Calculated properties

At the level of a mean-field microkinetic model on r2SCAN+rVV10//rev-vdW-DF2 (worse than guessing on published processes), thermal atomic layer deposition of Ru on Ru(101̄5) from Ru(Me-amd)2(CO)₂ and H₂O, with the metal precursor dosed first (doses: 10 Pa for 2 s then 100 Pa for 10 s, with 5 s purges, Me-amd: N,N'-dimethylacetamidinate) (remark: this model missed its lab check; every site acts as a step edge in the model; the precursor already loosens a ligand as it lands; the model has no sink for the precursor's carbon, so any that stays limits growth; no growth of Ru; that may be false, as this functional puts deposition too far uphill) shows a net Ru growth per cycle (100 °C) of 0.021 atoms/nm².
According to a mean-field microkinetic model on rev-vdW-DF2 (worse than guessing on published processes), thermal ALD of RuSi on Ru/Si-terminated CsCl-type RuSi(110) from RuH2(PF3)4, then SiH3N(CH3)2 (doses: 10 Pa for 2 s then 100 Pa for 10 s, with 5 s purges) (remark: this model missed its lab check; growth from the precursor alone may be false; saturation is unsure, as dense layers rebuild the surface; no growth of RuSi, with solid C favoured; that may be false, as this functional puts deposition too far uphill; the precursor alone deposits more if its residues can form a compound) has a net Ru growth per cycle (300 °C) of 0.026 atoms/nm², a net Si growth per cycle (300 °C) of 0.039 atoms/nm², a net Ru growth per cycle (400 °C) of 0.034 atoms/nm² and a net Si growth per cycle (400 °C) of 0.051 atoms/nm².